DFT results

With hybrid DFT (HSE06), we obtain for Sr2Sc3InO8 [Cm] (+0.75% biaxial strain in the (100) plane) a calculated E_g^dir of 4.803 eV, a strain energy per atom of 1.234 meV/atom and an average in-plane normal stress (+ tensile, − compressive) of 2.047 GPa.
With hybrid DFT (HSE06), we obtain for CdBeZn2S4 [P3m1] a calculated E_g^dir of 2.951 eV.
With GW (G0W0@r2SCAN), we obtain for PtO2F2 [No. 2] a calculated E_g^dir of 2.949 eV.
Calculations on ordered In0.125Al0.875N [No. 156] (on the lattice of GaAl7N8) with hybrid DFT (HSE06) yield a calculated E_g^dir of 2.741 eV.